Computed values

vdW-DF predicts that the (001) surface of BaAsF (Cmcm) (6.5 Å film) has an ionisation energy of 2.87 eV. SevenNet-l3i5+D3(BJ) (machine-learned potential) gives a sheet of Li2PdBr6 (P-31m) (1 layer) an E_form of -0.99 eV atom⁻¹.